Calculated properties

r2SCAN+rVV10, from the optical spectrum predicts that NbFeGe [P-62m] has an intraband plasma energy ħω_p of 1.81 eV.